DFT results

amorphous InGaZnO4 (cooled at 270 K/ps), Ga atom (bonded to 5 O at 1.87 to 2.21 Å), defect-free, quenched sample 4 | HSE06 on r²SCAN geometries (remark: such values missed their lab check; a learned potential made the glass) | ⁷¹Ga quadrupolar coupling constant C_Q -25.1 MHz